Calculated properties

With HSE06 hybrid DFT, we obtain for BrCuN (P-3m1, No. 164) a calculated E_g of 2.74 eV.